First-principles data

- IrV$_{8}$ in I4/mmm, no. 139: PBEsol lowest ω$_{opt}$(Γ) (< 0 if imaginary) 131.9 cm⁻¹
- Cd$_{2}$In$_{2}$S$_{8}$Zn$_{3}$ in F222, no. 22: r2SCAN0 calculated bandgap energy 3.27 eV
- CGe$_{2}$Si$_{5}$ in P3m1, no. 156: HSE06 (remark: without LO-TO splitting) top zone-centre optical mode 652 cm⁻¹
- potassium hexafluorophosphate in R$\bar{3}$, no. 148: DD-r2SCANH+SOC calculated bandgap energy 14.72 eV
- tantala in Cmmm, no. 65: SCAN+rVV10 ΔE$_{f}$ -3.10 eV/atom; vs lab value: Ta2O5 (phase not stated): formation enthalpy = -2090 kJ/mol (298 K)
- D022-GaMn$_{3}$ in I4/mmm, no. 139, uniaxially strained by +2% along [001], zero transverse strain: r2SCAN lowest ω$_{opt}$(Γ) (< 0 if imaginary) 175.7 cm⁻¹
- Ba$_{4}$O$_{12}$PbZr$_{3}$ in Im$\bar{3}$m, no. 229, +1.6% axial strain in the [111] direction: r2SCAN+rVV10 E(ε) − E(0) 2.531 meV/atom, uniaxial stress σ (positive in tension) 3.387 GPa
- CaO$_{2}$P$_{2}$Sc$_{2}$Sr in Pm, no. 6: r2SCANh calculated bandgap energy 2.40 eV
- CaSr$_{4}$Te$_{5}$ in I4/mmm, no. 139: r2SCAN+SOC cell volume per atom 36.7 Å³/atom
- aluminum telluride in Cc, no. 9, external pressure of 2 GPa: r2SCAN+D3(BJ) cell volume per atom 29.9 Å³/atom
- TiW$_{3}$ in Immm, no. 71: rev-vdW-DF2 D(E) averaged from about 0.2 eV below to about 0.2 eV above E$_{F}$ 0.745 states/eV per atom, ⟨v$_{F}$⟩ 4.513 10⁵ m/s
- Se$_{6}$SnTaZr in P3m1, no. 156: LDA ΔE$_{f}$ -0.81 eV/atom
- CGe$_{4}$SiSn$_{2}$ in Fmm2, no. 42, +0.8% axial strain in the [001] direction: r2SCAN cell volume per atom 22.0 Å³/atom
- Br$_{3}$ClK$_{2}$O$_{2}$Os in Fmm2, no. 42: HSE06 cell volume per atom 27.9 Å³/atom
- GaInS$_{2}$ in Pmn2$_{1}$, no. 31: PBEsol (remark: doubtful: it relaxed to a cell whose proportions differ from the given one's by over 8%) orientationally averaged effective hole mass (harmonic average) 0.492 m_0, Hill shear modulus 25.35 GPa, E$_{VRH}$ 61.59 GPa, Poisson's ratio (Voigt–Reuss–Hill average) 0.215, aggregate compressional wave velocity V$_{P}$ 3.784 km/s
- Li2RbPS4 in I-42m: r2SCAN+SOC cell volume per atom 22.6 Å³/atom
- Ca$_{3}$Se$_{2}$Te in P$\bar{3}$m1, no. 164: PBEsol+D3 ΔE$_{f}$ -1.92 eV/atom
- Cu$_{4}$InSc in F$\bar{4}$3m, no. 216: PBEsol lowest ω$_{opt}$(Γ) (< 0 if imaginary) 104.6 cm⁻¹
- CuGa$_{5}$Y in P4/mmm, no. 123: HSE06 lowest ω$_{opt}$(Γ) (< 0 if imaginary) 69.97 cm⁻¹
- Ni$_{2}$RhTa in P4/mmm, no. 123: r2SCAN bulk resistivity × MFP, basal plane 36.79 10⁻¹⁶ Ω m², c-axis resistivity–mean free path product 36.67 10⁻¹⁶ Ω m²
- 1T-palladium diselenide, external pressure of 20 GPa: HSE06 lowest ω$_{opt}$(Γ) (< 0 if imaginary) 113.6 cm⁻¹
- C$_{4}$Ti$_{2}$VW in Pmm2, no. 25: SevenNet-l3i5 (machine-learned potential) lowest ω$_{opt}$(Γ) (< 0 if imaginary) 127.7 cm⁻¹
- bismuth antimonate in I4$_{1}$/a, no. 88: HSE06 theoretical density 8.053 g/cm³, nearest-neighbor distance averaged over all atoms 1.977 Å, cell length a 5.325 Å, c lattice constant 11.48 Å, mean Bi-site bond distance (CN = 8) 2.450 Å
- CsRb3K2As2 in P3m1, at 2 GPa: WC (remark: doubtful: the gap is so narrow that the bands may be crossed or inverted) calculated bandgap energy 0.10 eV